Simulation summary

InGaZnO₄ quenched into the amorphous state at 270 K ps⁻¹, In atom (bonded to 5 O; 3.48 Å from the defect) at interstitial H (charge -1; as a hydroxyl; nearest metals Ga at 2.5 Å, In at 2.7 Å, Zn at 3.0 Å, In at 3.4 Å and In at 3.5 Å) / DFT (r2SCAN) (remark: such values missed their lab check, which had only other elements; a learned potential made the glass; it may ionize in a larger cell; metals trap two of the electrons, and in HSE06 such forms are almost never as stable as charge +1) / ¹¹⁵In NQCC (C_Q) 299 MHz / quadrupolar asymmetry 0.42